At the DFT-r2SCAN level, the (21$\bar{3}$0) surface of Tb$_2$RhAl$_3$ (space group No. 194) shows a vacuum work function of 3.39 eV.
According to r2SCAN+rVV10, HfTaC$_2$ (space group No. 166) has a net spin moment of 0.00 μB/atom.
At the a calculation of effective masses (r2SCAN on HSE06's structure, without spin-orbit coupling) level, potassium tetrabromoindate (space group No. 52) shows an electron effective mass for density of states calculations of 0.52 m₀, a hole DOS mass of 4.11 m₀, an average hole effective mass of 4.74 m₀, a smallest splitting between the lowest and next conduction bands near the conduction band minimum of 0.31 eV, an electron effective mass in the lightest direction of 0.48 m₀ and a heaviest principal electron mass of 0.58 m₀.
At the DFT-r2SCAN level, L12 Fe$_3$Ga (space group No. 221) shows a max. atomic moment of 2.60 μB, a magnetic polarization J of 1.75 T, an abs((N_↑ − N_↓)/(N_↑ + N_↓)) at E$_F$ of 48 % and a min(E$_{non}$-FM) − E$_{FM}$ of 155 meV per magnetic atom. In experiments on Fe3Ga (Fm-3m), the ordered moment is 1.5 μB (for Fe, 298 K, site A).
According to DFT-r2SCAN, the (001) surface of arsenopyrite-type RuAsS has a vacuum work function of 5.00 eV.
At the Boltzmann equation in r2SCAN, with Se's mass set to 127.6 level, chalcopyrite copper aluminum diselenide (temperature: 300, mass of: Se, mass: 127.6) shows a coherence fraction κ$_C$/(κ$_P$ + κ$_C$) at 300 K from r2SCAN BTE calculations with one element's mass modified of 1.46 %, a four-phonon scattering fraction for heat-carrying modes at 300 K from the Boltzmann transport equation with r2SCAN and an altered atomic mass for one element of 19.2 %, a Λ$_{50}$ at 300 K (phonon BTE, r2SCAN, mass of one element changed) of 136.7 nm, a κ$_L$ along a at 300 K (BTE, r2SCAN, one element's mass modified) of 7.23 W m-1 K-1, a r2SCAN lattice thermal conductivity κ$_{lat}$ in the b direction at 300 K from the Boltzmann transport equation with one element's mass altered of 7.23 W m-1 K-1 and a c-axis lattice thermal conductivity at 300 K from the Boltzmann transport equation in r2SCAN with the atomic mass of one element altered of 7.61 W m-1 K-1.
According to DFT-PBEsol, rocksalt yttrium monotelluride has a shear elastic modulus of 24 GPa and a Young's modulus E of 64 GPa.
At the DD-RSH-CAM with spin-orbit coupling level, Y$_2$Hf$_2$O$_5$S$_2$ (space group No. 139) shows a calculated bandgap energy of 4.16 eV.